DFT results

## 2H-tungsten disulfide (P6₃/mmc, hexagonal), interstitial Ag atom
the study of a defect in HSE06 (with r²SCAN+rVV10's lattice and size correction) results
defect's donor level by HSE06, below the conduction-band bottom: 0.12 eV
defect's deepest level by HSE06, from the nearer band edge: 0.12 eV

## tungsten sulfoselenide (P3̄m1, trigonal), interstitial Ag atom
a hydrogen-like model (on r²SCAN+rVV10's band mass) results
remark: a hydrogen-like estimate
defect's donor level by HSE06, below the conduction-band bottom: 0.07 eV
defect's deepest level by HSE06, from the nearer band edge: 0.07 eV

## ordered In₀.₁₂₅Ga₀.₈₇₅Sb (F4̄3m, cubic), interstitial H atom
the study of a defect in HSE06 (with r²SCAN+rVV10's lattice and size correction) results
defect's donor level by HSE06, below the conduction-band bottom: 0.11 eV
defect's acceptor level by HSE06, above the valence-band top: 0.50 eV
defect's deepest level by HSE06, from the nearer band edge: 0.11 eV
formation energy of interstitial H⁺ at the valence-band top, from H2 gas, by HSE06: 1.64 eV

## ordered Ba₀.₂₅Sr₀.₇₅TiO₃ (I4mm, tetragonal), Sr-site vanadium
the study of a defect in HSE06 (with r²SCAN's lattice and size correction) results
defect's donor level by HSE06, below the conduction-band bottom: 0.78 eV
defect's deepest level by HSE06, from the nearer band edge: 1.67 eV

## Nb₂Sr₆O₁₁ (P1, triclinic), Nb-site S
the study of a defect in HSE06 (with r²SCAN's lattice and size correction) results
defect's donor level by HSE06, below the conduction-band bottom: 1.76 eV
defect's acceptor level by HSE06, above the valence-band top: 3.38 eV
defect's deepest level by HSE06, from the nearer band edge: 1.76 eV

## ordered Ge₀.₅Si₀.₅S₂ (I4̄, tetragonal), Si-site Al
the study of a defect in HSE06 (with r²SCAN's lattice and size correction) results
defect's donor level by HSE06, below the conduction-band bottom: 2.79 eV
defect's acceptor level by HSE06, above the valence-band top: 0.88 eV
defect's deepest level by HSE06, from the nearer band edge: 0.88 eV

## β-Si3N4 (P63/m), As on Si's site
the study of a defect in HSE06 (with r²SCAN's lattice and size correction) results
defect's donor level by HSE06, below the conduction-band bottom: 2.61 eV
defect's acceptor level by HSE06, above the valence-band top: 3.15 eV
defect's deepest level by HSE06, from the nearer band edge: 2.61 eV

## calcium-ferrite-type CaGa2O4 (Pnma), interstitial Mg
the study of a defect in HSE06 (with r²SCAN's lattice and size correction) results
defect's donor level by HSE06, below the conduction-band bottom: 0.65 eV
defect's deepest level by HSE06, from the nearer band edge: 0.65 eV